First-principles data

| Compound | Symmetry | System | Functional | Remark | HR factor, q = +3, starting at the q = +2 geometry | ħΩ (charge +3, +3/+2 configuration coordinate) [meV] | HR factor, q = +2, starting at the q = +3 geometry | ħΩ (charge +2, +3/+2 configuration coordinate) [meV] | Luminescence band width at 0 K for capture of an electron by the defect with charge +3 [eV] |
|---|---|---|---|---|---|---|---|---|---|
| α-quartz SiO2 | P3221 | As on O's site, net spin 0 μB at charge +3 and 1 μB at charge +2 | HISS | it has rearranged away from the named sites; an unsure charge correction; one vibration describes it poorly; a lower state was found; such values missed their lab check | 52 | 30 | 110 | 19 | 0.61 |